Computed values

HSE06@PBE predicts that HfSi5N8 (space group R-3m) has a theoretical direct band gap of 3.266 eV.